Calculated properties

We ran HSE06-D3(BJ)//r²SCAN+rVV10 on the reaction Mo(CO)5* + H2 → Mo(CO)4(H2)* + CO on amorphous HfO2 surface with 6.7 OH groups per nm² after chemisorption of Mo(CO)6 as Mo(CO)5* with elimination of CO (1.19 nm² cell) (remark: not checked against measurements; one patch of a glass that a learned potential made; the ligand could probably leave far faster unaided) and found that its reaction barrier from the adsorbed state is 1.17 eV and its E$_{TS}$ − E(separated reactants) is 1.04 eV.